Simulation summary

| Compound | Space group | Functional | Elongation of the crystal's equilibrium form | Flatness of the equilibrium crystal shape | Percentage of total facet area from the dominant form in the equilibrium morphology [%] | Mean surface energy of the equilibrium morphology [J/m2] | E_form (5 nm NP) [eV per atom] | Sphericity of the Wulff shape |
|---|---|---|---|---|---|---|---|---|
| La6Ir2O | No. 14 | r2SCAN+rVV10 | 1.05 | 1.079 | 16 | 1.00 | -0.902 | 0.96 |
| chalcopyrite AgAlSe2 | No. 122 | r2SCAN+rVV10 | 1.19 | 1 | 49 | 0.55 | -0.605 | 0.92 |